DFT results

RuCp2 adsorbed on Ru(10-15) precovered with 8.9 CO per nm², surface cell area 1.69 nm²; r2SCAN+rVV10//rev-vdW-DF2 (remark: the same calculation in rev-vdW-DF2 missed its lab check on clean surfaces; an adsorbate's ring lies on the surface, and has nearly left its metal); adsorption energy, with more negative values meaning stronger binding -2.33 eV